1. Cd1 Cu2 O4 (Fd-3m, no. 227): DFT (r2SCAN) average volume per atom 11.2 Å3/atom